Calculated properties

Compound  Space group  System  Functional  Result
trigonal Sn$_2$In$_3$Pd$_4$Sb  P3m1, no. 156  -  DFT-r2SCAN  density of states N(E) averaged over approximately E$_F$ ± 0.2 eV 0.328 states/eV per atom
rhombohedral Pb$_2$K$_2$AsP  R3m, no. 160  -  DFT-PBEsol  volume per atom 32 A^3/atom
tetragonal Zn$_2$Ca$_2$Sr$_3$Ba$_5$  I4mm, no. 107  I4mm order with 53% unlike pairs  PET-OMat-S (machine-learned potential)  Debye temperature Θ$_D$ from the average sound velocity 134.6 K
hexagonal MnS$_2$  P6$_3$mc, no. 186  -2.4% biaxial strain in the (0001) plane  rev-vdW-DF2  net magnetic moment μ 0.9 μ_B/atom